Calculations on the loss of one H atom from adsorbed SiHF3 to the Ir(211) surface, leaving SiF3* and H* with RPBE//rev-vdW-DF2 (remark: it probably has a faster way to split; DFT didn't follow the whole path) yield an Ea,app (from the gas-phase reactant) of 1.05 eV. With LAK ΔSCF on r²SCAN geometries, we obtain for an In atom (with a share of the trapped electrons; neighbours O at 2.10, 2.17, 2.40 and 2.64 Å; nearest metal In at 3.02 Å; 4.35 Å from the defect) at interstitial H (charge -1; as a hydroxyl; nearest metals Ga at 2.4 Å, Ga at 2.4 Å, Ga at 2.6 Å, In at 2.9 Å and In at 3.1 Å) in In-Ga-O in the amorphous phase (In:Ga at. ratio 1:1) (remark: not checked against measurements; a learned potential made the glass; it may ionize in a larger cell; metals trap two of the electrons, and in HSE06 such forms are almost never as stable as charge +1; includes a lasting rearrangement of the glass; without the cell's charged background, about 0.2 eV higher per unit of positive charge) an In 3d core-level shift (CLS) from the mean In binding energy in the pristine film of -0.56 eV. With r²SCAN ΔSCF on r²SCAN+rVV10 geometries, we obtain for a C atom (in C9H24N3Zr; bonded to 3 H and N; 3.3 Å above the adsorbate-free surface's top heavy atom) of the adsorbed product of the step O-H* + Zr(NEtMe)4 → O-Zr(NEtMe)3* + HNEtMe on α-cristobalite SiO2(101) with 4.9 Q³ silanols/nm² (coverage 0.61 per nm²) (remark: its lab check passed, but had no case like this; the product may have lower forms) a C 1s BE (vs. E_vac of the adsorbate-free surface, one-point calibration to experiment) of 291.06 eV. Calculations on atomic H on the stepped Ru(10-15) surface (1.0 H atoms/nm², most stable site) with r²SCAN+rVV10 on rescaled rev-vdW-DF2 geometries (remark: the same calculation in rev-vdW-DF2 missed its lab check on pure metals) yield an adsorption energy of H relative to ½ H2(g) (negative = exothermic) of -0.76 eV.